{"formula": "hexagonal Ta₄Si₃N₈", "sg": "P6₃/mmc", "case": "(112̄3) slab", "xc": "r²SCAN", "remark": "may be polar", "γ_surf [J/m2]": 1.73}
{"formula": "rhombohedral TaZrC₂", "sg": "R3̄m", "xc": "r²SCAN", "formation enthalpy [eV/atom]": -0.87}